{"formula": "YSc6N7", "sg": "R-3m", "xc": "PBEsol", "density of states within about 0.4 eV of the Fermi level [states/eV per atom]": 0.045}
{"formula": "Mg3MnTe4", "sg": "P-4m2", "case": "neutral missing manganese atom, 32-atom cell", "xc": "r2SCANh", "computed widest gap near the Fermi level [eV]": 2.177, "computed gap between filled and empty levels [eV]": 0.559, "net spin moment of the cell [μB]": 3, "largest spin moment on one atom [μB]": 4.400}